Simulation summary

With HSE12s, we obtain for monoclinic IrSi [P21/c, monoclinic] a calculated band gap of 0.00 eV.

With HSE06, we obtain for Rb2CuPo2 [Ibam] (+1.5% biaxial strain in the (001) plane) a calculated band gap of 0.00 eV.